{"compound": "scission of surface-bound SiBr2(CH3)2 into surface-bound SiBr2CH3 and CH3 on Mo(110)", "method": "harmonic transition-state theory on rev-vdW-DF2", "remark": "this method missed its lab check on barriers; the path may rise further; only an estimate, as no saddle converged; further bonds break past the saddle", "log10 of the forward rate constant in s⁻¹ (200 °C)": 11.1, "log10 of the forward rate constant in s⁻¹ (300 °C)": 11.4, "log10 of the forward rate constant in s⁻¹ (400 °C)": 11.5, "log10 of the backward rate constant in s⁻¹ (300 °C, per site at unit coverages)": 8.9, "log10 of the reaction probability per collision from the gas (300 °C)": 0.0}
{"compound": "surface reaction CH3C(C)CHC(CH)CH3_ads → CH3C(CH)CHC(C)CH2_ads + H_ads on single-crystal Ru(10-15)", "method": "harmonic transition-state theory on r2SCAN+rVV10//rev-vdW-DF2", "remark": "the same calculation in rev-vdW-DF2 missed its lab check on barriers", "log10 of the forward rate constant in s⁻¹ (200 °C)": 12.6, "log10 of the forward rate constant in s⁻¹ (300 °C)": 12.7, "log10 of the forward rate constant in s⁻¹ (400 °C)": 12.7, "log10 of the backward rate constant in s⁻¹ (300 °C, per site at unit coverages)": 9.9}